Computed values

crystal  space group  functional  NN Bi–Bi separation [angstrom]  distance between the nearest bismuth and astatine atoms [angstrom]
BiAt  C2/m, no. 12  r²SCAN+rVV10  3.04  3.19